Computed values

tetragonal calcium rhodium palladium antimonide Ca2Rh3PdSb4 [P-4m2] by r2SCAN meta-GGA -> states at the Fermi level per eV per atom of its element (Ca 3d) 0.33, states at the Fermi level per eV per atom of its element (Rh 4d) 0.62, states at the Fermi level per eV per atom of its element (Pd 4d) 0.33, states at the Fermi level per eV per atom of its element (Sb 5s) 0.052, states at the Fermi level per eV per atom of its element (Sb 5p) 0.41